First-principles data

* bare RuAl (110) substrate, F atom (bonded to C; one of 2 alike) of intact adsorbed CF2, surface coverage 1.00 nm⁻²: RPBE ΔSCF on r2SCAN+rVV10 geometries (remark: its lab check passed, but had no case like this; at best metastable, as a reacted form is lower) F 1s core-level binding energy (CLBE, Fermi-level reference, aligned to one measured peak) 685.27 eV
* an isolated pair of neutral Cl and Ni atoms, lowest electronic state found, spin-unrestricted: scalar-relativistic r2SCAN ⟨S²⟩ at 1.1 Å 0.75, ⟨S²⟩ at 1.2 Å 0.76, ⟨S²⟩ at 1.3 Å 0.76, ⟨S²⟩ at 1.4 Å 0.76, ⟨S²⟩ at 1.5 Å 0.76, ⟨S²⟩ at 1.6 Å 0.77
* low quartz (SiO2), Ag incorporated on the Si sublattice, charge 0, spin 1/2, about C2 symmetry, nucleus: O with 2 Si at 1.61 Å, 2.57 Å from the atom with the most spin, mean of 2 alike: DD-PBE0 on HSE06 geometries (remark: HSE06, which gave the structure, may spread the hole too far) ¹⁷O Fermi contact term -11.9 MHz, oxygen-17 anisotropic hyperfine constant b, defined by A∥ = a + 2b -3.49 MHz, quadrupolar coupling constant χ of oxygen-17 -5.60 MHz, spin-up minus spin-down electron count in the atom's Voronoi cell 0.018 electrons
* C on Si's site near the interface of nitrided SiO2 on the polar faces of 4H-SiC, 5.8 Å into the 4H-SiC from interface 1, the Si face, (0001), of 4H-SiC against nitrided SiO2, at a site bonded to 4 C: DFT-HSE06 (remark: one site in one model; this method missed its lab check) isotropic C-13 hyperfine coupling of the atom with the largest spin density, charge state -1 119.4 MHz
* c-In2O3, As incorporated on the O sublattice, charge +1, atom: As with 1 O at 1.88 Å and 3 In at 2.40 to 2.58 Å, part of the defect: HSE06 ΔSCF on r2SCAN geometries (remark: such values missed their lab check) As 3d core-level shift with respect to As_In in the +2 charge state -3.59 eV
* InF3(01-12), ligand transfer F* + SiCl4 → Cl* + SiFCl3, which hands Cl to a top In atom (originally bonded to 6 F), 1.17 nm² cell: RPBE//r2SCAN+rVV10 (remark: r2SCAN+rVV10 missed its lab check on barriers) Ea from the adsorbed state 0.54 eV, energy of the transition state relative to the isolated reactants 0.91 eV, reverse activation barrier relative to the adsorbed products 1.04 eV, overall energy barrier, desorption included (largest energy rise from any state to any later state) 0.91 eV
* amorphous In-Ga-Zn oxide (In:Ga:Zn = 2:2:1), O atom (bonded to 3 In and 1 Zn; 2.92 Å from the defect) at interstitial H (charge -1; as H on metal; nearest metals Ga at 1.8 Å, In at 1.9 Å, Ga at 2.8 Å, In at 3.1 Å and In at 3.3 Å): DFT-r2SCAN (remark: not checked against measurements; a learned potential made the glass; usually not the lowest form at this charge; without the cell's charged background, about 0.2 eV higher per unit of positive charge; with the core hole its sign may differ) initial-state O 1s core-level shift (CLS) from the mean O binding energy in the defect-free film -0.74 eV, O 1s BE shift (initial state only, same atom, defective minus pristine) -0.27 eV
* SiO2/Si(001) (model 3), O atom (bonded to 2 Si at 1.63 to 1.65 Å with an angle of 133°; 3.0 Å from the defect's centre; 1.4 Å into the amorphous SiO2 from the interface) at a Si dangling bond (backed by three Si, a centre of the Pb family) with P in place of the Si (charge 0; 0.8 Å into the Si from the interface) in a stack: PBEsol ΔSCF on HSE06 geometries (remark: atoms' shifts narrowly missed their lab check; one small model of the interface) O 1s chemical shift from the average binding energy in the bulk-like region of the amorphous SiO2 in the absence of the defect -0.79 eV, initial-state (IS) core-level shift ΔEIS of O 1s, with the mean binding energy inside the defect-free amorphous SiO2 taken as zero 0.04 eV, O 1s binding energy shift arising from final-state effects, relative to the average line inside the amorphous SiO2 in the absence of the defect -0.83 eV